Crystal  Space group  Case  Method  Remark  Result
Pt4HfScSi2  Amm2  neutral Si antisite on the Pt site (Si_{Pt}) (site 1 of 2), 32 atoms per supercell  r²SCAN  -  electronic density of states near the Fermi level (within about 0.4 eV) 0.337 states/eV per atom
WSe6ICl6  P-1  neutral vacancy on the Se sublattice (V_{Se}) (site 3 of 3), 28 atoms per supercell  r²SCAN  -  electronic density of states near the Fermi level (within about 0.4 eV) 0.576 states/eV per atom
1T-ZrTe2  P-3m1  Y substituting for Zr, 1 in 9  LDA  -  electronic density of states near the Fermi level (within about 0.4 eV) 0.289 states/eV per atom
Co4Hf2ScSi4  C2/m  substitutional Nb impurity at the Hf site (Nb_{Hf}), 1 in every 6 substituted  EV93  -  electronic density of states near the Fermi level (within about 0.4 eV) 0.633 states/eV per atom
SrCaPd4Sn2  P-6m2  In substituting for Sn, 1 in 8  vdW-DF2  -  electronic density of states near the Fermi level (within about 0.4 eV) 0.499 states/eV per atom
AgAu2Mg2  P4/mbm  substitutional Li impurity at the Ag site (Li_{Ag}), 1 in every 8 substituted  r²SCAN+SOC  -  electronic density of states near the Fermi level (within about 0.4 eV) 0.289 states/eV per atom
InZr6C  R-3  -  PBEsol  -  electronic density of states near the Fermi level (within about 0.4 eV) 0.995 states/eV per atom
PbNb5Ta3  Imm2  -  r²SCAN+rVV10  doubtful: the cells may differ in a second way, such as a distortion that only some of them made, so their differences needn't come from the stated change  electronic density of states near the Fermi level (within about 0.4 eV) 0.863 states/eV per atom; formation energy referenced to the I4/mmm phases of Nb8Pb and Ta8Pb -1.962 meV per atom
TiNb3Mo4  Pmmm  -  HSE06  -  electronic density of states near the Fermi level (within about 0.4 eV) 0.800 states/eV per atom
Al10Ba7  R-3m  substitutional Zn impurity at the Al site (Zn_{Al}) (site 2 of 3), 1 in every 20 substituted  r²SCAN+SOC  -  electronic density of states near the Fermi level (within about 0.4 eV) 0.448 states/eV per atom
Pd4Zr2HfAs4  P1  -  optB88-vdW  -  electronic density of states near the Fermi level (within about 0.4 eV) 0.245 states/eV per atom
ordered Hf0.5Zr0.5SeTe  P-3m1  -  LDA  -  electronic density of states near the Fermi level (within about 0.4 eV) 0.239 states/eV per atom
Al7Ti  P2/m  -  rev-vdW-DF2  -  electronic density of states near the Fermi level (within about 0.4 eV) 0.477 states/eV per atom
PtRhV2  Cmmm  neutral vanadium antisite on the Pt site, 32 atoms per supercell  r²SCAN+SOC  -  electronic density of states near the Fermi level (within about 0.4 eV) 0.921 states/eV per atom
MoTa3  Pmma  neutral vacancy on the Ta sublattice (V_{Ta}) (site 2 of 3), 32 atoms per supercell  r²SCAN  -  electronic density of states near the Fermi level (within about 0.4 eV) 0.902 states/eV per atom
GaLa3O  P4/mmm  neutral native Ga interstitial (Ga_{i}), 25 atoms per supercell  r²SCAN  -  electronic density of states near the Fermi level (within about 0.4 eV) 0.742 states/eV per atom
Al4Ag  I4/m  -  SOGGA11  -  electronic density of states near the Fermi level (within about 0.4 eV) 0.375 states/eV per atom
AuAgMg4Ba2Si2  Amm2  -  r²SCAN+rVV10  -  electronic density of states near the Fermi level (within about 0.4 eV) 0.407 states/eV per atom
B2 RuV  -  substitutional Bi impurity at the Ru site (Bi_{Ru}), 1 in every 16 substituted  optB88-vdW  -  electronic density of states near the Fermi level (within about 0.4 eV) 1.551 states/eV per atom
Ni3FeP2  C2/c  neutral P antisite on the Ni site (P_{Ni}) (12-fold site), 24 atoms per supercell  HSE06  -  electronic density of states near the Fermi level (within about 0.4 eV) 0.318 states/eV per atom
Pt2Al  Pnma  -  BEEF-vdW  -  electronic density of states near the Fermi level (within about 0.4 eV) 0.375 states/eV per atom
Y4ZrN5  I4/m  -  PBEsol  -  electronic density of states near the Fermi level (within about 0.4 eV) 0.143 states/eV per atom
Au4PbTi11  Immm  near pair  r²SCAN  -  electronic density of states near the Fermi level (within about 0.4 eV) 0.989 states/eV per atom
TaLa6O12  R-3  -  HSEsol  -  electronic density of states near the Fermi level (within about 0.4 eV) 0.717 states/eV per atom
Ag2Co3Rh  P1  -  HSE12s  -  electronic density of states near the Fermi level (within about 0.4 eV) 0.328 states/eV per atom; spin polarisation near the Fermi level -27.59 %
Ni8Fe4Y  C2/m  -  HSE06  -  electronic density of states near the Fermi level (within about 0.4 eV) 0.222 states/eV per atom; spin polarisation near the Fermi level 8.27 %; largest local spin magnetic moment μ_spin 3.320 μ_B
Al3Co3WTi  P-4m2  substitutional Cr impurity at the W site (Cr_{W}), 1 in every 4 substituted  r²SCAN  -  electronic density of states near the Fermi level (within about 0.4 eV) 0.599 states/eV per atom; spin polarisation near the Fermi level -22.32 %; M_tot per cell 24.73 μ_B; largest local spin magnetic moment μ_spin 2.806 μ_B
AgCo4Nb  F-43m  neutral Nb antisite on the Ag site (Nb_{Ag}), 24 atoms per supercell  PBEsol  -  electronic density of states near the Fermi level (within about 0.4 eV) 1.366 states/eV per atom; spin polarisation near the Fermi level -28.67 %; M_tot per cell 7.35 μ_B; largest local spin magnetic moment μ_spin 0.540 μ_B
In2Y4O  P21/m  substitutional P impurity at the O site (P_{O}), 1 in every 4 substituted  r²SCAN  -  electronic density of states near the Fermi level (within about 0.4 eV) 0.604 states/eV per atom
RuTa15  Pm-3m  neutral Ru antisite on the Ta site (Ru_{Ta}) (site 4 of 4), 32 atoms per supercell  PBEsol  -  electronic density of states near the Fermi level (within about 0.4 eV) 1.078 states/eV per atom
Zr2PdAl3  P63/mmc  -  HISS  -  electronic density of states near the Fermi level (within about 0.4 eV) 0.627 states/eV per atom
rutile IrO2  -  substitutional Zn impurity at the Ir site (Zn_{Ir}), 1 in every 8 substituted  PBEsol  -  electronic density of states near the Fermi level (within about 0.4 eV) 0.473 states/eV per atom